Computed values

- wurtzite-stannite Cu2CdSiS4: AMSET without the carriers' screening of phonons (r2SCAN's bands fitted to HSE06's, with spin-orbit coupling) AMSET-calculated electron mobility μ_e at 600 K 75 cm² V⁻¹ s⁻¹, AMSET power factor at 600 K and optimal electron doping 4.8 μW/(cm K²), S (AMSET, n_e = 10¹⁹ cm⁻³, T = 600 K) -216 uV/K, zT_max (n-type, 600 K, assumed κ_lat) 0.24, electron mobility μ_e at 600 K along the second-highest-mobility axis (AMSET) 76 cm² V⁻¹ s⁻¹, polar optical phonon scattering rate of electrons in the pure crystal at 600 K 82.0 per ps
- CsAl(SeO4)2 [#147]: AMSET without the carriers' screening of phonons (r2SCAN's bands fitted to HSE06's, with spin-orbit coupling) AMSET-calculated electron mobility μ_e at 600 K 4 cm² V⁻¹ s⁻¹, AMSET power factor at 600 K and optimal electron doping 1.1 μW/(cm K²), S (AMSET, n_e = 10¹⁹ cm⁻³, T = 600 K) -308 uV/K, zT_max (n-type, 600 K, assumed κ_lat) 0.06, electron mobility μ_e at 600 K along the second-highest-mobility axis (AMSET) 5 cm² V⁻¹ s⁻¹, polar optical phonon scattering rate of electrons in the pure crystal at 600 K 613.9 per ps